Calculations on CaH$_{2}$ (calcium dihydride) [Fm$\bar{3}$m, No. 225] with PBEsol yield a Voigt-Reuss-Hill Poisson ratio ν$_{VRH}$ of 0.215, a speed of sound (longitudinal, polycrystalline) of 7.051 km s⁻¹, a transverse elastic wave velocity in the polycrystal of 4.249 km s⁻¹ and a Θ$_{D}$ (elastic) of 596.7 K.
With MACE-MPA-0 (machine-learned potential), we obtain for GdCuO$_{2}$ [P6$_{3}$/mmc, No. 194] (-3% equibiaxial strain in (0001)) a minimum optical phonon frequency ω$_{min}$ at the Γ point (imaginary modes negative) of 32.20 cm-1.
With r²SCAN+SOC, we obtain for MoCo$_{5}$ [P$\bar{6}$2m, No. 189] (remark: doubtful) a mean density of states in a window of roughly ±0.2 eV centred on E$_{F}$ of 1.003 states/eV per atom, a highest spin magnetic moment among all atomic sites of 1.562 μ_B and a maximum magnitude of the site-projected orbital moment of 0.079 μ_B.
With r²SCAN+SOC, we obtain for ScTaB$_{4}$ [P6/mmm, No. 191] a formation energy of -0.94 eV atom⁻¹.
Calculations on Ba$_{2}$Ag [I4/mcm, No. 140] (using the Ca$_{2}$Ag cell parameters) with PBEsol yield a mean density of states in a window of roughly ±0.2 eV centred on E$_{F}$ of 1.131 states/eV per atom, an intraband plasma frequency ω$_{p}$ (isotropic average) of 3.383 eV, an intraband plasma frequency ω$_{p}$ (E ∥ ab) of 3.378 eV, a Drude plasma energy ħω_p along the c axis of 3.394 eV, a ρ$_{0λ}$ averaged over transport directions of 16.68 10⁻¹⁶ Ω m² and a ρ$_{0λ}$ within the basal plane of 16.47 10⁻¹⁶ Ω m².
With LDA, we obtain for MgSn$_{3}$S$_{2}$Se$_{2}$ [R3m, No. 160] (remark: doubtful: it includes the strain energy of another functional's geometry) a formation energy of -0.67 eV atom⁻¹.
With RPA@r²SCAN, we obtain for WTiSi$_{2}$C$_{4}$ [P3m1, No. 156] a formation energy of 0.04 eV atom⁻¹.
Calculations on Ta$_{3}$Pb [P4/mmm, No. 123] with r2SCAN yield a mass density of 16.19 g/cm^3, an average nearest-neighbor distance ⟨d$_{NN}$⟩ of 2.904 Å, a cell length a of 3.530 Å, a unit cell dimension c of 6.172 Å and a mean distance between the lead site and the 14 closest atoms of 3.159 Å.